Task: estimate the r2SCAN ΔSCF on r2SCAN+rVV10 geometries result for a surface As atom (bonded to H and 3 In; 0.4 Å below the adsorbate-free surface's top heavy atom) beside the adsorbed product of the step H2S → SH* + H* (H2S dissociates at a bond to H) on clean InAs(110) slab (adsorbed at a surface density of 0.64 × 10¹⁴ per cm²) (remark: its lab check passed, but had no case like this; its calibration, in a metal, may not carry over; the product may have lower forms).
Answer: core-level As 3d5/2 binding energy (from the vacuum level of the adsorbate-free surface, calibrated to one measured line) 45.96 eV